DFT results

At the r2SCAN level, (0001) cleavage of hexagonal TaN (P-6m2) (WC-type lattice, fracture surfaces ending in Ta and N respectively, their top layers 1.44 Å apart in the bulk) (remark: r2SCAN probably overstates the clean faces' magnetism) shows a traction at a rigid opening displacement of 1.05 Å of 61.3 GPa, a traction at a rigid opening displacement of 1.4 Å of 37.2 GPa, a traction at a rigid opening displacement of 1.9 Å of 16.0 GPa, a traction at a rigid opening displacement of 2.6 Å of 4.87 GPa and a traction at a rigid opening displacement of 3.6 Å of 1.18 GPa.
According to PBEsol on HSE06 geometries, W<sub>Ga</sub> in beta-Ga<sub>2</sub>O<sub>3</sub> (C2/m) (charge +2, spin 1/2, on the Ga site with 6 O at a mean 2.00 Å, about Cs symmetry, nucleus: Ga with 4 O at 1.82 to 1.91 Å, 3.51 Å from the atom with the most spin, mean of 2 alike) (remark: the isotropic part lacks core polarization) has a gallium-69 contact hyperfine constant of 13.0 MHz and a b(⁶⁹Ga) (axial hf term, A∥ = a + 2b) of 0.94 MHz.